Simulation summary

According to r2SCAN+rVV10, a surface Hf atom (bonded to 5 O, and to O of the adsorbate; 0.8 Å below the adsorbate-free surface's top heavy atom) beside intact adsorbed MeOH on clean monoclinic HfO2(001) surface (at a coverage of 0.95/nm²) (remark: the surface is metastable, as it has a lower form; at best metastable, as a reacted form is lower) has a shortest Hf-O bond distance of 1.99 Å, a longest Hf-O bond distance of 2.32 Å and a Hf–O bond length to the adsorbate of 2.31 Å.